Computed values

[PBEsol] BaMg6Ag4 in P-6m2, no. 187: electronic DOS in a window of about ±0.4 eV centered on the Fermi energy = 0.540 states/eV per atom
[PBEsol] Y2IrNi in Fm-3m, no. 225, Ca dopant on an Y site (Ca(Y)), 1 out of 16: electronic DOS in a window of about ±0.4 eV centered on the Fermi energy = 0.514 states/eV per atom
[HSE06] CaPd3Au2 in P6/mmm, no. 191: electronic DOS in a window of about ±0.4 eV centered on the Fermi energy = 0.340 states/eV per atom
[r²SCAN+rVV10] ScNi4Au in F-43m, neutral Ni vacancy, 24-atom cell: electronic DOS in a window of about ±0.4 eV centered on the Fermi energy = 0.869 states/eV per atom, DOS spin polarization near E_F = -42.43 %, net spin magnetization integrated over the cell = 4.991 μB, maximum atom-resolved spin moment = 0.473 μB